K2PO2N (Cmcm) by DFT (r2SCAN) -> closest P–O contact distance 1.55 Å, closest P–N contact distance 1.61 Å, closest K–O contact distance 2.67 Å
monoclinic Pt₄PdLa₇ (Cm, #8) by DFT (r2SCAN) -> elastic stiffness constant C44 4.9 GPa, elastic stiffness constant C55 14.3 GPa, elastic stiffness constant C66 23.9 GPa, elastic stiffness constant C15 -3.5 GPa, elastic stiffness constant C25 1.0 GPa, elastic stiffness constant C35 4.2 GPa